DFT results

Formula; Symmetry; System; measured; Theory; Remark; Result
monoclinic SnHfO₄; Cm; -; -; LDA; -; calculated smallest direct gap 2.903 eV
hexagonal ReWS₂Se₂; P6̄m2; -; -; r2SCAN; doubtful: it includes the strain energy of another functional's geometry; energy of formation -0.5 eV/atom
orthorhombic ordered Hf₀.₂₅Zr₀.₂₅Ti₀.₅O₂; Imm2; (001) biaxial strain, ε = +1.6%; -; PBEsol; doubtful; mean electron mass 1.27 m_e
orthorhombic ordered SrZr₀.₅Ti₀.₅O₃; Pmm2; -; -; PBE; -; "lattice constant a 4.060 Å; lattice constant b 8.034 Å; lattice constant c 4.179 Å; density 4.999 g/cm³; mean distance to the nearest neighbour 2.094 Å; shortest distance from Ti to another atom 1.819 Å"
hexagonal VWSe₄; P6̄m2; using the WMoSe₄ cell parameters; -; LDA; -; "density of states within about 0.2 eV of the Fermi level 0.395 states/eV per atom; spin polarisation near the Fermi level -13.43 %; largest spin moment on one atom 0.645 μB"
β-MnO₂; P4₂/mnm; (001) biaxial strain, ε = -1.2%; unstrained MnO2 (pyrolusite, P42/mnm): band gap = 0.25 eV; PW91; -; calculated band gap 0.0 eV
trigonal Al₂LuLaO₆; P3̄m1; -; -; PBE; -; "density 6.141 g/cm³; mean distance to the nearest neighbour 1.952 Å; lattice constant a 3.559 Å; lattice constant c 11.43 Å; mean distance from the Lu site to its 6 nearest neighbours 2.256 Å"
trigonal ordered Hg₀.₅Zn₀.₅S; P3m1; -; -; PBEsol; -; volume 22 Å³/atom
monoclinic ordered Sn₀.₄Si₀.₆C; Cm; -1.2% [010] uniaxial strain; -; MACE-MPA-0 (machine-learned potential); -; "energy relative to the unstrained cell 1.601 meV/atom; uniaxial stress, positive in tension -3.407 GPa"
cubic AgIrO₃; Fd3̄m; -; -; MACE-MPA-0 (machine-learned potential); -; lowest optical phonon at the zone centre (negative if imaginary) -43.31 cm⁻¹
orthorhombic TiSnBa₂O₆; Amm2; +1.5% [010] uniaxial strain; -; PET-OMat-S (machine-learned potential); -; volume 14 Å³/atom
monoclinic LaYSi₂O₇; C2; -; -; MACE-MPA-0 (machine-learned potential); -; volume 14 Å³/atom